BEEF-vdW predicts that monoclinic CuNiGe3O8 in Cm (-1.5% (100) biaxial strain) has a largest on-site spin moment of 1.601 μ_B, a total energy per atom referenced to zero strain of 5.634 meV atom⁻¹ and a mean biaxial stress (tension positive) of -5.508 GPa. r2SCAN gives rhombohedral KZnSH in R-3m an electron effective mass m* of 0.27 m_e. HSE06 gives orthorhombic Mg2Rh3In in Cmmm (-2.25% uniaxial deformation along [100], cell otherwise fixed) (remark: without LO-TO splitting) a highest phonon wavenumber at q = 0 (without LO–TO splitting) of 324 cm⁻¹. HSE06+D3 predicts that rhombohedral BaSeSO6 in R3 has a cell length a of 6.392 angstrom, a lattice parameter c of 17.39 angstrom, a density ρ of 2.789 g/cc, a mean NN distance of 1.656 angstrom, a smallest first-neighbour distance of sulfur of 1.437 angstrom and a distance from sulfur to the furthest atom in its first coordination sphere of 1.437 angstrom.